Q: What does r2SCAN meta-GGA give for the ScCu2Ga/Ga2AsSb(001) metal-semiconductor junction?
A: The interface energy is 0.04 J/m².

Q: What does r2SCAN with hybrid band edges give for a-Y0.6P0.4O1.9 on GaN (remark: a learned potential made the glass; this method failed a lab check: barrier for electrons)?
A: The electron barrier is 2.894 eV.

Q: What does r2SCAN+rVV10 give for Cr(110) on BaWO4(101) (scheelite structure) (remark: this method failed a lab check: a work of adhesion's change between two substrates)?
A: The work of separation is 0.74 J/m², the work of adhesion (at most twice the metal's surface energy) is 0.74 J/m² and the contact angle is 140 degrees.

Q: What does r2SCAN with HSE06 band edges give for the Hf2Ga3/6H-SiC(000-1) metal-semiconductor junction (remark: this method failed its lab check)?
A: The electron barrier is 0.49 eV and the hole barrier is 2.42 eV.

Task: estimate the r2SCAN+rVV10 with HSE06 band edges result for the CdCl2(0001)/MgTi2O5(001) interface.
Answer: valence offset (film less substrate) -0.97 eV and conduction offset (film less substrate) -0.56 eV

Q: What does r2SCAN+rVV10 give for SrMnO3(100) with a CrB4(101) overlayer (remark: this method failed a lab check: work of separation)?
A: The work of separation is 3.35 J/m².

Q: What does r2SCAN+rVV10 with HSE06 band edges give for the MoO3(100)/AlP(110) interface?
A: The valence offset (film less substrate) is -2.02 eV and the conduction offset (film less substrate) is -1.09 eV.

Q: What does r2SCAN+rVV10 give for TiN(110) (rock salt structure) with a Cu(001) overlayer?
A: The work of separation is 2.93 J/m², the work of adhesion (at most twice the metal's surface energy) is 2.93 J/m², the contact angle is 63 degrees and the spacing is 2.07 Å.